Computed values

* Mn$_3$PdPt$_2$Ni$_6$ [C2/m, monoclinic]: HSE06 (remark: doubtful: the cell isn't fully relaxed) net spin moment 1.51 μ_B/atom
* Nb$_3$V$_2$Cr [Cmmm, orthorhombic], +2.4% biaxial strain in the (001) plane: r2SCAN lowest q = 0 optical phonon frequency ν$_{opt}$ (minus sign if imaginary) 116.6 cm-1
* chalcopyrite LiInSe2 [I-42d]: PBEsol cell volume per atom 25.8 Å³/atom
* HfV$_2$S$_2$Se$_4$ [P3m1, trigonal]: rVV10 net spin moment 0.23 μ_B/atom
* L21 MnRh$_2$Sb: optB86b-vdW cell volume per atom 15.4 Å³/atom
* PbRuTeO6 [P312], -2% biaxial strain in the (0001) plane: r2SCAN+SOC max. atomic spin moment m$_s$ 1.477 μ_B, maximum absolute site-resolved orbital moment m$_{orb}$ 0.028 μ_B
* Ba$_4$SbSe$_2$Br [I4/mmm, tetragonal]: r2SCAN E$_{form}$ -2.10 eV per atom
* copper thiophosphate [Pmn2$_1$, orthorhombic], -1.5% biaxial strain in the (010) plane: r2SCAN (remark: without LO-TO splitting) highest Γ-point phonon frequency 508 cm-1 [observed: unstrained Cu3PS4 (Pmn21): highest zone-centre phonon = 539 cm⁻¹ (298 K, A' mode, IR and Raman)]